With PET-OMat-S+D3(BJ) (machine-learned potential), we obtain for monoclinic Li2TeIBr5 in Cm, monoclinic (+2% uniaxial strain parallel to [100]) (remark: without LO-TO splitting) a maximum zone-center phonon frequency (no LO-TO splitting) of 274 cm⁻¹. With HSE06+BSE, we obtain for monoclinic SrPbLaTaO6 in Cm, monoclinic (remark: doubtful) a ground-state direct-exciton binding energy of 0.521 eV, an energy of the first bright exciton of 4.107 eV and a n at 589 nm including e–h interaction of 2.379. With HSE06, we obtain for Zn5InTe in P4/mmm a density of states N(E) averaged over approximately EF ± 0.2 eV of 0.280 states/eV per atom. Calculations on SrCa2PbTe2Se2 in P2/m with AM05 yield an E_form of -1.42 eV/atom. With HSE06+D3(BJ), we obtain for monoclinic iodyl fluoride in Cc, monoclinic (remark: doubtful: it relaxed to a cell whose proportions differ from the given one's by over 8%; without LO-TO splitting) a maximum zone-center phonon frequency (no LO-TO splitting) of 921 cm⁻¹. Calculations on orthorhombic yttrium scandate in Imma, orthorhombic (pressurized to 15 GPa) with r2SCAN yield a lowest zone-center optical phonon frequency (negative if imaginary) of -120.3 cm⁻¹, a ⟨ε∞⟩ of 4.393 and an orientationally averaged refractive index in the long-wavelength limit of 2.096. Calculations on monoclinic Lu6In3PN2 in C2/m, monoclinic with HSE06 yield a calculated bandgap of 0.00 eV. With BEEF-vdW, we obtain for orthorhombic Ba3Sr3Zn2 in Immm, orthorhombic an E_form of -0.12 eV/atom.